* Cs2KRuF6 (Fm-3m): HSE06 computed bandgap energy 2.66 eV
* Au3Sb2 (C2/c): r²SCAN CIE L* 80, a* (CIELAB colour) -2, color parameter b* 1, CIE 1976 a,b chroma 2